DFT results

Calculations on interstitial Li in HfO2 in Pca2_1, No. 29 with DD-RSH-CAM (remark: this charge state isn't settled) yield a nearest-neighbour Li–O distance, charge state -1 of 1.80 Å.